Simulation summary

| Crystal | Symmetry | Case | Method | Remark | Result |
|---|---|---|---|---|---|
| interstitial Cr in a-SiN:H with 20 at.% H | - | mean over the most stable site of each cell | DD-PBE0 on r²SCAN geometries | not checked against measurements; the glass is a bond-switching model; the guest binds to a flaw of the glass in some cells | ε(+2/+3) − Ev 0.55 eV; ε(0/+2) − Ev 2.74 eV |
| fluorinated MgO(111), with 13.1 F per nm² | - | reaction MgCl2* → Mg vacancy + MgCl2(g) at a top Mg atom (originally bonded to 3 O and 3 F), 1.22 nm² surface cell | ωB97M-V//r²SCAN+rVV10 | not checked against measurements; a state may be metastable | energy cost of releasing the etch product from the surface into the gas phase 5.08 eV |
| SiO2(101) surface (α-cristobalite) bearing 4.9 OH/nm² as single silanols | - | reaction O-SbCl2* + H2S → O-SbCl(SH)* + HCl (co-reactant's ligand exchange; following O-H* + SbCl3 → O-SbCl2* + HCl; the grafted Sb is bonded to one O of the surface), 1.63 nm² surface cell | transition-state theory on ωB97M-V//r²SCAN+rVV10 | r2SCAN+rVV10 missed its lab check on barriers; a higher saddle may lie on the way | log10 of the rate coefficient in s⁻¹ for crossing the barrier out of the adsorbed state at 300 °C 3.3; log10 of the rate coefficient in s⁻¹ for crossing the barrier out of the adsorbed state at 400 °C 4.4 |
| otherwise H-terminated Si(001)-2×1 | - | band of the bend of GeH bonded to three Si (2 modes per cell) at the reacting site before the step Br* + H* → HBr(g) (at neighbouring atoms of two dimers in one row (Ge-Br and Ge-H)), cell area 2.4 nm² | DFT (PBEsol) | not checked against measurements | per-cell infrared absorption intensity for light polarized normal to the surface 0.1 km/mol |
| bare Al(111) | - | ordered monolayer of the thiol C6H5F9S (R-SH → RS* + ½ H2, R = 1H,1H,2H,2H-perfluorohexyl), 2.9 molecules per nm², 1 per cell | optB88-vdW on rev-vdW-DF2 geometries | not checked against measurements; a thicker slab binds a little more weakly | energy change per molecule on reaction of the gas with the uncoated surface (negative if energy is released) -1.90 eV |
| HfO2/SiO2/(001) Si heterostructure | - | O atom (bonded to 2 Si at 1.60 to 1.68 Å with an angle of 146°; 2.5 Å from the defect's centre; at the Si/SiO2 interface at the channel's upper face) at interstitial H (charge +1; 0.9 Å into the Si from the Si/SiO2 interface at the channel's upper face) in a stack | r²SCAN ΔSCF on HSE06 geometries | atoms' shifts narrowly missed their lab check; one small model of the interface | O 1s core-level shift (CLS) referenced to the mean binding energy within the a-SiO2 on the channel's upper side in the absence of the defect -0.05 eV |
| wurtzite GaN co-doped with Ca (16.7% of cation sites) and Zr (16.7% of cation sites) | - | (0001) film, in-plane biaxial strain -2%, a single quasi-random Ga32Ca8Zr8N48 configuration | r2SCAN meta-GGA | the same calculation in HSE06 missed its lab check | calculated electronic band gap (counting any defect levels) 1.78 eV |
| breaking of the Si-N bond in a cluster model of SiCN, SiF3-NHCH3, on reaction with HF in the aqueous phase | - | extra explicit waters: 3, etchant: 1 M, mechanism: associative | DLPNO-CCSD(T)/CBS//B3LYP-D4 plus ωB97M-V/SMD solvation | this method missed its lab check; in ωB97M-V/SMD it lies below a neighboring minimum, so is no barrier from that side | G_rel of the 2nd TS (2 H transfers, T = 25 °C, zero at isolated reactants) 5.0 kJ mol⁻¹ |
| cubic La2O3 | Ia-3 | Cl interstitial (Cl_i) | r²SCAN with HSE06 band edges | a lower state may be missing; the guest may have taken a host atom's site | ZPL position for electron capture by a center of charge 0 3.80 eV; reorganisation energy λ for electron capture by a centre of charge 0 1.11 eV; ⟨ħω⟩ (e⁻ capture, initial q = 0) 42 meV; lower limit of the Huang-Rhys parameter for electron capture at q = 0 26.4; classical nonradiative multiphonon (NMP) barrier for electron capture in charge state 0 1.64 eV; emission bandwidth at room temperature for electron capture by a center of charge 0 0.62 eV |
| amorphous mixed oxide of indium, gallium and zinc in the atomic proportions 5:1:6 | - | O atom (bonded to 2 In and 1 Ga; 3.90 Å from the defect) at interstitial H (charge -1; as H on metal; nearest metals In at 1.8 Å, Ga at 2.2 Å, Zn at 2.6 Å, Zn at 2.7 Å and Ga at 2.9 Å) | r2SCAN meta-GGA | such values missed their lab check; a learned potential made the glass; usually not the lowest form at this charge | ¹⁷O quadrupole coupling constant (C_Q) 5.06 MHz; asymmetry parameter of the nuclear quadrupole interaction 0.35 |
| (110)-oriented GaP surface, otherwise free of adsorbates | - | reaction Cl* + H* → HCl(g) (recombinative desorption) at two bonded surface atoms (Ga-Cl and P-H), 1.25 nm² supercell | rev-vdW-DF2//r²SCAN+rVV10 | not checked against measurements | reaction energy to the separated products 1.44 eV; reaction energy excluding product desorption 1.13 eV; ΔE for desorption of the volatile product 0.31 eV |
| interstitial Zr impurity in hydrogenated silicon carbonitride dielectric (amorphous SiCN:H, [H] = 39 at.%) | - | mean over the most stable site of each cell | r2SCAN meta-GGA | not checked against measurements; the glass is a bond-switching model | ε(+1/+2) − Ev 0.79 eV; ε(0/+1) − Ev 1.24 eV |